* transition state of the gas-phase protolysis MoO2I2 + (CH3)2NNH2 → MoO2(CH3N(CH3)NH)I + HI, singlet path: ωB97X-D3(BJ) imaginary frequency magnitude 35 cm-1, sum of Hirshfeld atomic charges Σq over the fragment from reactant 1 -0.46 e
* cubic gallium antimonide (GaSb) (space group F-43m, cubic), phosphorus on the antimony sublattice at the Ga-core 90° Shockley partial dislocation, Burgers vector 1/6⟨112⟩, line along ⟨110⟩, glide plane (111), core structure: glide set, with the double-period reconstruction, one defect per 17.3 Å of line: HSE06 on r²SCAN geometries (remark: not checked against measurements; an electronic state is unsure) most stable charge state at the dislocation core with the Fermi level at mid-gap 0.00 e, equilibrium charge state q in the bulk for EF = E_VBM + Eg/2 0.00 e
* amorphous In-Zn oxide (In:Zn = 5:1), O atom (bonded to 3 In at 2.05 to 2.22 Å), defect-free, quenched sample 3: HSE06 on r²SCAN geometries (remark: such values missed their lab check; a learned potential made the glass) ¹⁷O QCC (C_Q) -3.57 MHz
* tetragonal SrTiO3 (space group I4/mcm), Re on Ti's site, net spin 0 μB at charge +3 and 1 μB at charge +2: HSE06 hybrid DFT (remark: depends on the cell's size; may include a distortion of the host itself) trap level Et − Ev (+2/+3) 2.09 eV, trap depth Ec − Et (+2/+3) 1.27 eV
* a-In–Ga–Zn–O with cation ratio In:Ga:Zn = 2:3:1, O atom (neighbours In at 2.05 Å (which has 4 O), In at 2.08 Å (5 O), In at 2.11 Å (5 O)), defect-free, quenched sample 7, 1 eV broadening, energy scale calibrated to ZnO's measured peak: r²SCAN with a full core hole (remark: not checked against measurements; a learned potential made the glass) peak absorption cross section at the oxygen K edge (1st peak out of 3) 0.83 Mb, X-ray absorption cross-section σ at the 2nd of 3 O K-edge peaks 1.01 Mb, O K-edge absorption cross section at the 3rd of 3 peaks 0.87 Mb
* F⁻ attack on B(OH)2–OSi(OH)3 with B–O bond rupture in water (molecular model of borosilicate glass), no further explicit waters, etchant at 1 mol/L, associative path: PBE0-D3(BJ)/SMD//B3LYP-D4 (remark: this method missed its lab check; the change with temperature is unreliable; with so few waters the barrier may be far off) log₁₀(k_TST/s⁻¹) per bond (80 °C, [etchant] = 1 M) 0.2
* a-In–Ga–Zn–O with cation ratio In:Ga:Zn = 1:2:1, Ga atom (bonded to 4 O at 1.78 to 1.90 Å), defect-free, quenched sample 7: HSE06 on r²SCAN geometries (remark: such values missed their lab check; a learned potential made the glass) ⁷¹Ga quadrupole coupling constant (C_Q) 23.7 MHz
* alpha-quartz SiO2 (space group P3221), Ga on Si's site next to interstitial Li, in its lowest form at each charge: HSE06 hybrid DFT (remark: the supercell may bias an open shell's anisotropy; not checked against measurements) formation energy change ΔE_form at the VBM for defect charge +1 and a -1.5% hydrostatic change in cell volume 40 meV, formation energy change ΔE_form at the VBM for defect charge +1 and a +1.5% hydrostatic change in cell volume -34 meV, strain-induced shift in formation energy under -2% in-plane biaxial strain on (001), q = +1, EF = E_VBM 116 meV, strain-induced shift in formation energy under +2% in-plane biaxial strain on (001), q = +1, EF = E_VBM -106 meV, change in defect formation energy at -1% strain under uniaxial stress along [100] for charge state +1, most favorable orientation, Fermi level at the VBM 8 meV, change in defect formation energy at +1% strain under uniaxial stress along [100] for charge state +1, most favorable orientation, Fermi level at the VBM -32 meV
* Si dangling bond (backed by two Si and one O) with B in place of the Si near the interface of SiO2 on Si0.75Ge0.25(001) strained to Si, 0.8 Å into the Si0.75Ge0.25 from interface 2: HISS (remark: one site in one model; not checked against measurements) passivation reaction energy (negative if exothermic) exchanging atoms with α-rhombohedral B and Si (Fermi level at mid-gap of Si0.75Ge0.25) -0.40 eV
* fluorinated α-phase Al2O3(0001) with 10.2 F per square nanometre, ligand transfer F* + AlCl2(CH3) → Cl* + AlFCl(CH3), which hands Cl to a top Al atom (originally bonded to 2 O and 2 F), 1.37 nm² cell: rev-vdW-DF2//r²SCAN+rVV10 (remark: r2SCAN+rVV10 missed its lab check on barriers; a higher saddle may lie on the way; a lower path may exist; a more strongly bound state lies off this path; the starting site has a lower form) overall activation barrier including product desorption (maximum energy increase from any state to a subsequent one) 1.39 eV
* Ni(iPr-amd)2 adsorbed on Ni/Si-terminated NiSi(111) precovered with 3.9 I per nm², 1.54 nm² cell, iPr-amd: N,N'-diisopropylacetamidinate: rev-vdW-DF2 (remark: this method missed its lab check on clean surfaces) adsorption energy (negative values indicate binding) -1.43 eV
* reactant-side complex (gas-phase protolysis, InCl2I + HI → InClI2 + HCl), singlet: ωB97X-D3(BJ) S − S(separated reactants) at 298 K and 1 bar -116.3 J/(mol K), sum of Hirshfeld atomic charges Σq over the fragment from reactant 1 -0.27 e